With PBEsol, we obtain for a neutral zinc monovacancy (site 1 of 4) in Zn$_{8}$RuMg$_{3}$ [P3m1] (36-atom supercell, elemental reference states) a defect formation energy of 0.88 eV.
With PBEsol, we obtain for Sn$_{2}$Ge$_{2}$Si$_{9}$C [Cm] a bulk modulus B of 83 GPa.
Calculations on the (110) surface of TiNb2Mo3 [P4/mmm] (9.0 Å film) with PET-OMat-S (machine-learned potential) yield a surface energy σ of 2.31 J/m2.
With SOGGA, we obtain for a neutral zinc monovacancy in ZnSr$_{3}$N [Pm-3m] (35-atom supercell, elemental reference states) (remark: doubtful: it includes the strain energy of another functional's geometry) a defect formation energy of 0.22 eV.
With B3LYP, we obtain for As substituting for S (site 1 of 5) in CdZn5S5Se [Cm] (1 in 15) a calculated largest energy gap near the Fermi level of 1.521 eV and a calculated ε(lowest unoccupied) − ε(highest occupied) of 0.000 eV.
Calculations on a sulfur substitutional on chlorine in NbRbCl$_{6}$ [R-3m] (1 in every 24 substituted) with PBEsol yield a net μ$_{spin}$ per cell of 1 Bohr magnetons and a largest local spin magnetic moment μ$_{spin}$ of 0.506 Bohr magnetons.
Calculations on a slab model of the (111) surface of In$_{3}$Yb (thickness ≈ 8 Å, Sn substituted for the outermost In) with PBEsol (remark: doubtful) yield a nearest-neighbor distance averaged over all atoms of 3.174 angstrom and a thickness excluding van der Waals radii of 5.503 angstrom.
Calculations on a gold substitutional on silver (site 1 of 5) in Sn$_{3}$AlAg$_{12}$ [P4/mmm] (8.33% Au-doped) with HISS+SOC (remark: doubtful) yield a mean density of states in a window of roughly ±0.4 eV centred on E$_{F}$ of 0.226 states/eV per atom.